{"compound": "CdMg3Sn2O8", "space_group": "No. 44", "method": "PBEsol", "ρ_calc [g cm⁻³]": 5.356, "average nearest-neighbor distance ⟨dNN⟩ [Å]": 2.058, "cell length a [Å]": 6.144, "unit cell dimension b [Å]": 6.327, "lattice parameter c [Å]": 8.784, "Mg-site bond distance averaged over the first neighbor shell [Å]": 2.095}
{"compound": "PtGa", "space_group": "No. 123", "method": "PBE", "ρ_calc [g cm⁻³]": 14.27, "average nearest-neighbor distance ⟨dNN⟩ [Å]": 2.729, "cell length a [Å]": 3.299, "lattice parameter c [Å]": 2.832, "mean distance d_avg of the 10 nearest atoms from the Ga site [Å]": 2.750}
{"compound": "KC", "space_group": "No. 216", "method": "PBEsol", "ρ_calc [g cm⁻³]": 1.303, "average nearest-neighbor distance ⟨dNN⟩ [Å]": 2.765, "cell length a [Å]": 6.387, "minimum K–neighbor distance d_min [Å]": 2.765, "observed": "KC (I41/acd): density 1.62 g/cm³ (X-ray)"}
{"compound": "ZrCSi2Te8", "space_group": "P3m1", "method": "PBE+D3(BJ)", "ρ_calc [g cm⁻³]": 3.029, "average nearest-neighbor distance ⟨dNN⟩ [Å]": 2.408, "cell length a [Å]": 7.436, "lattice parameter c [Å]": 13.51, "mean distance d_avg of the 4 nearest atoms from the Zr site [Å]": 2.736}